Calculated properties

Crystal	Symmetry	System	Functional	Result	expt.
trigonal PtNi$_{2}$Cu	P3m1, No. 156	-	PET-OMat-S (machine-learned potential)	shear modulus (VRH average) 72.41 GPa; E$_{Hill}$ 193.0 GPa; elastic tensor component C$_{11}$ 326.8 GPa; elastic tensor component C$_{12}$ 148.7 GPa; elastic tensor component C$_{13}$ 119.6 GPa; elastic tensor component C$_{33}$ 307.1 GPa	-
aluminum antimonide	-	-	PBEsol	shear modulus (VRH average) 28.74 GPa; E$_{Hill}$ 73.19 GPa; elastic tensor component C$_{11}$ 80.40 GPa; elastic tensor component C$_{12}$ 40.58 GPa; elastic tensor component C$_{44}$ 36.75 GPa	shear modulus 33 GPa (polycrystal, 298 K), Young's modulus 83 GPa (polycrystal, 298 K), C11 87.69 GPa (zinc blende, 300 K), C12 44.27 GPa (single crystal, 300 K), C44 41.6 GPa (300 K)
WS2	P63/mmc	-	PET-OMat-S+D3(BJ) (machine-learned potential)	shear modulus (VRH average) 39.41 GPa; E$_{Hill}$ 97.16 GPa; elastic tensor component C$_{11}$ 230.6 GPa; elastic tensor component C$_{12}$ 46.21 GPa; elastic tensor component C$_{13}$ 12.88 GPa; elastic tensor component C$_{33}$ 60.11 GPa	WS2 (P63/mmc): Young's modulus 302.4 GPa (monolayer)
hexagonal ordered Ti$_{2}$PI$_{0.5}$Br$_{0.5}$	P$\bar{6}$m2, No. 187	superlattice, 1/1 stacking	PET-OMat-S (machine-learned potential)	shear modulus (VRH average) 57.40 GPa; E$_{Hill}$ 140.7 GPa; elastic tensor component C$_{11}$ 153.3 GPa; elastic tensor component C$_{12}$ 52.78 GPa; elastic tensor component C$_{13}$ 48.49 GPa; elastic tensor component C$_{33}$ 161.7 GPa	-
monoclinic ordered NiSi$_{0.75}$Ge$_{0.25}$	Pm, No. 6	-	SevenNet-l3i5 (machine-learned potential)	shear modulus (VRH average) 50.57 GPa; E$_{Hill}$ 138.3 GPa	-
orthorhombic TiSnO$_{4}$	Cmmm, No. 65	superlattice, 1/1 stacking	PET-OMat-S (machine-learned potential)	shear modulus (VRH average) 92.51 GPa; E$_{Hill}$ 238.3 GPa; VRH Poisson's ratio 0.288; aggregate compressional wave velocity V$_{P}$ 7.534 km/s; transverse wave speed c$_{T}$ in a polycrystalline solid 4.112 km/s; Debye characteristic temperature from elastic data 602.1 K	-
monoclinic ordered Sn$_{0.25}$Ge$_{0.25}$Si$_{0.5}$O$_{2}$	Pm, No. 6	superlattice, 1/1 stacking	MACE-MPA-0+D3(BJ) (machine-learned potential)	shear modulus (VRH average) 144.8 GPa; E$_{Hill}$ 361.7 GPa; highest zone-center phonon frequency of the computed cell 877.3 cm^-1	-
α-beryllium bromide	-	-	SevenNet-0+D3(BJ) (machine-learned potential)	shear modulus (VRH average) 10.07 GPa; E$_{Hill}$ 25.17 GPa; VRH Poisson's ratio 0.250	-
trigonal lithium gallium selenide	P$\bar{3}$m1, No. 164	-	PET-OMAD-S+D3(BJ) (machine-learned potential)	shear modulus (VRH average) 24.78 GPa; E$_{Hill}$ 64.57 GPa; elastic tensor component C$_{11}$ 113.5 GPa; elastic tensor component C$_{12}$ 52.39 GPa; elastic tensor component C$_{13}$ 26.56 GPa; elastic tensor component C$_{33}$ 74.03 GPa	-
Co6AgIr	P-6m2	1 + 1 superlattice	PET-OMat-S (machine-learned potential)	shear modulus (VRH average) 70.01 GPa; E$_{Hill}$ 184.3 GPa; highest zone-center phonon frequency of the computed cell 258.1 cm^-1; VRH Poisson's ratio 0.316; aggregate compressional wave velocity V$_{P}$ 4.844 km/s; transverse wave speed c$_{T}$ in a polycrystalline solid 2.512 km/s	-
tetragonal CaAlIn	P$\bar{4}$m2, No. 115	superlattice, 2/2 stacking	PET-OMat-S (machine-learned potential)	shear modulus (VRH average) 26.42 GPa; E$_{Hill}$ 65.35 GPa; VRH Poisson's ratio 0.237; aggregate compressional wave velocity V$_{P}$ 4.329 km/s; transverse wave speed c$_{T}$ in a polycrystalline solid 2.543 km/s; Debye characteristic temperature from elastic data 288.4 K	-
HgZnSiS4	I-4	-	PET-OMAD-S (machine-learned potential)	shear modulus (VRH average) 22.44 GPa; E$_{Hill}$ 57.02 GPa; elastic tensor component C$_{11}$ 73.18 GPa; elastic tensor component C$_{12}$ 47.53 GPa; elastic tensor component C$_{13}$ 25.62 GPa; elastic tensor component C$_{33}$ 48.01 GPa	-
hexagonal ordered InAl$_{0.5}$Ga$_{0.5}$O$_{3}$	P$\bar{6}$m2, No. 187	superlattice, 1/1 stacking	SevenNet-l3i5+D3(BJ) (machine-learned potential)	shear modulus (VRH average) 77.41 GPa; E$_{Hill}$ 202.8 GPa; highest zone-center phonon frequency of the computed cell 691.7 cm^-1; VRH Poisson's ratio 0.310; aggregate compressional wave velocity V$_{P}$ 6.763 km/s; transverse wave speed c$_{T}$ in a polycrystalline solid 3.551 km/s	-
hexagonal ordered W$_{0.5}$Mo$_{0.5}$SeS	P$\bar{6}$m2, No. 187	superlattice, 4/4 stacking	PET-OMat-S+D3(BJ) (machine-learned potential)	shear modulus (VRH average) 36.37 GPa; E$_{Hill}$ 90.22 GPa; elastic tensor component C$_{11}$ 200.8 GPa; elastic tensor component C$_{12}$ 47.25 GPa; elastic tensor component C$_{13}$ 15.00 GPa; elastic tensor component C$_{33}$ 60.79 GPa	-
La2Br3Cl3	P-6	1 + 1 superlattice	MACE-MPA-0 (machine-learned potential)	shear modulus (VRH average) 15.67 GPa; E$_{Hill}$ 39.69 GPa; highest zone-center phonon frequency of the computed cell 212.9 cm^-1; VRH Poisson's ratio 0.266; aggregate compressional wave velocity V$_{P}$ 3.348 km/s; transverse wave speed c$_{T}$ in a polycrystalline solid 1.889 km/s	-
orthorhombic ordered AlAs$_{0.5}$P$_{0.5}$	Pmmn, No. 59	superlattice, 2/2 stacking	GFN1-xTB (tight binding)	shear modulus (VRH average) 38.93 GPa; E$_{Hill}$ 101.8 GPa; VRH Poisson's ratio 0.308; aggregate compressional wave velocity V$_{P}$ 5.955 km/s; transverse wave speed c$_{T}$ in a polycrystalline solid 3.139 km/s; Debye characteristic temperature from elastic data 408.0 K	-